Computed values

* β-Si3N4, Ta interstitial (Ta_i), charge +3, spin 1, about S6 symmetry, nucleus: Si with 4 N at 1.69 to 1.78 Å, 2.86 Å from the atom with the most spin, mean of 6 alike: r2SCAN on HSE06 geometries (remark: the isotropic part lacks core polarization) isotropic ²⁹Si hyperfine coupling a -3.76 MHz, axial ²⁹Si hyperfine coupling b (A∥ = a + 2b) -0.42 MHz
* Si-I, C–H defect pair (C_Si–H_i), charge 0, spin 1/2, about C3v symmetry, nucleus: Si with 4 Si at 2.31 to 2.35 Å, 2.31 Å from the atom with the most spin, mean of 3 alike: r2SCAN on HSE06 geometries (remark: the isotropic part lacks core polarization) isotropic ²⁹Si hyperfine coupling a 11.8 MHz, axial ²⁹Si hyperfine coupling b (A∥ = a + 2b) 1.06 MHz
* 4H-SiC [P63mc, hexagonal], B–O defect pair (B_C–O_C), 4H polytype, charge 0, spin 1/2, on the hexagonal site of C and the quasi-cubic site of C, about Cs symmetry, nucleus: Si with 4 C at 1.88 to 1.89 Å, 2.91 Å from the atom with the most spin: PBEsol on HSE06 geometries (remark: the isotropic part lacks core polarization) isotropic ²⁹Si hyperfine coupling a -16.4 MHz, axial ²⁹Si hyperfine coupling b (A∥ = a + 2b) -1.80 MHz
* zinc blende SiGe, B–H defect pair (B_Ge–H_i), an ordered alloy, charge -1, spin 1/2, about C3v symmetry, nucleus: Si with 4 Ge at 2.40 to 2.41 Å, 6.79 Å from the atom with the most spin, mean of 3 alike: DD-PBE0 on HSE06 geometries (remark: this charge is never the stable one; probably depends on the cell's size; rough, as it's sensitive to the k-mesh; the isotropic part lacks core polarization) isotropic ²⁹Si hyperfine coupling a -10.1 MHz, axial ²⁹Si hyperfine coupling b (A∥ = a + 2b) -0.03 MHz
* alpha-quartz SiO2, Zr dopant on a Si site (Zr_Si), charge -1, spin 1/2, about C2 symmetry, nucleus: Si with 4 O at 1.58 to 1.63 Å, 3.21 Å from the atom with the most spin, mean of 2 alike: r2SCAN on HSE06 geometries (remark: a lower, rearranged state exists; the isotropic part lacks core polarization) isotropic ²⁹Si hyperfine coupling a 2.42 MHz, axial ²⁹Si hyperfine coupling b (A∥ = a + 2b) 0.32 MHz
* Si2N2O [Cmc21], vacancy of N, charge -2, spin 1/2, about C1 symmetry, nucleus: Si with 1 O at 1.63 Å and 3 N at 1.72 to 1.74 Å, 5.13 Å from the atom with the most spin: DD-PBE0 on HSE06 geometries (remark: the isotropic part lacks core polarization) isotropic ²⁹Si hyperfine coupling a -39.9 MHz, axial ²⁹Si hyperfine coupling b (A∥ = a + 2b) -1.70 MHz